At the HSE level, Mn7F12 [R-3] shows a calculated band gap of 2.72 eV.
At the HSE06 with spin-orbit coupling level, trigonal Bi1 K1 S1 [P$\bar{3}$m1] shows a calculated band gap of 0.66 eV.
According to r2SCAN+U, Ba6Ni3Sc2IrO18 [R-3m] has a calculated band gap of 0.59 eV.
According to HSE, monoclinic Ba1 Be1 C2 O6 [C2] has a calculated band gap of 7.08 eV.
According to r²SCAN, Zr2Fe2Sn [P4/mbm] has a calculated band gap of 0.00 eV.
According to HSE, potassium electro-sodalite (K$_{4}$Al$_{3}$Si$_{3}$O$_{12}$) has a calculated band gap of 0.00 eV.
According to HSE, trigonal B3 Br2 N3 Sb2 Te2 [P321] has a calculated band gap of 1.15 eV.
At the HSE level, GaAlAsP [R3m] shows a calculated band gap of 2.10 eV.
At the r²SCAN level, monoclinic Mo3 O6 Y1 [C2/m] shows a calculated band gap of 0.00 eV.
At the r²SCAN level, BaCrHfO6 [P21/m] shows a calculated band gap of 1.65 eV.
At the r²SCAN level, monoclinic Ni1 Sr1 W2 [P2$_{1}$/m] shows a calculated band gap of 0.00 eV.
According to HSE, monoclinic Li1 O4 Tc1 [P2$_{1}$/c] has a calculated band gap of 4.67 eV.
At the HSE level, trigonal O4 Ra2 Si1 [P$\bar{3}$m1] shows a calculated band gap of 4.76 eV.
At the r2SCAN+rVV10 level, monoclinic Cu1 Mo1 S2 [P2/c] shows a calculated band gap of 0.64 eV.
According to r²SCAN, orthorhombic N5 Ta2 V1 [Pnma] has a calculated band gap of 0.87 eV.
At the r2SCAN+U level, monoclinic As1 Ni1 O5 V1 [C2/c] shows a calculated band gap of 1.25 eV.
According to HSE, monoclinic Hf2 Nb1 O6 [P2$_{1}$/c] has a calculated band gap of 1.54 eV.
When Mo1 S4 (amorphous) is measured, the optical gap is 1.55 eV (film, S/Mo ratio approximately 4, pulsed laser deposited, Tauc plot). According to r2SCAN+rVV10, monoclinic Mo1 S4 [Pm] has a calculated band gap of 1.63 eV.
According to r²SCAN, orthorhombic Sb3 Sr3 V1 [Cmce] has a calculated band gap of 0.00 eV.
According to r2SCAN+rVV10, tetragonal Cu2 Hg1 Ru1 Se4 [I$\bar{4}$2m] has a calculated band gap of 0.00 eV.
At the DD-RSH-CAM with spin-orbit coupling level, InVO4 [P21/c] shows a calculated band gap of 4.40 eV.
At the HSE level, strontiofluorite (SrF$_{2}$) shows a calculated band gap of 9.02 eV.
According to DD-RSH-CAM, α-CF$_{4}$ [C2/c] has a calculated band gap of 17.84 eV.
At the r2SCAN+rVV10 level, trigonal Ge1 Sb2 Se6 [P$\bar{3}$1m] shows a calculated band gap of 0.00 eV.